{"compound": "non-crystalline InGaZnO4 formed by cooling at 270 kelvin per picosecond", "system": "O atom (bonded to 2 In and 1 Ga; 3.74 Å from the defect) at an O vacancy holding two H (charge +2; as one H on metal and a hydroxyl; the missing O was bonded to 1 In, 1 Ga and 2 Zn; nearest metals Ga at 1.8 Å, Zn at 2.1 Å, In at 2.3 Å, Zn at 2.5 Å and Zn at 3.3 Å)", "method": "HSE06 on r2SCAN geometries", "remark": "such values missed their lab check; a learned potential made the glass", "NQCC C_Q for ¹⁷O [MHz]": 5.21}